Computed values

When SnPd2Li(110) (Fm-3m) (8.9 Å film) is calculated with DFT-r2SCAN, the mean nearest-neighbour distance is 2.650 angstrom, the geometric slab thickness excluding atomic radii is 7.119 angstrom and the closest atom–atom distance is 2.565 angstrom.